According to HSE03, the (100) surface of La2Si3N4O3 (P-421m) (3.9 Å film) has an electron affinity (EA) of 1.6 eV.
At the DFT (PBEsol) level, the (010) surface of CdZnSSe (Pmc21) (7.0 Å film) shows an electron affinity (EA) of 4.0 eV.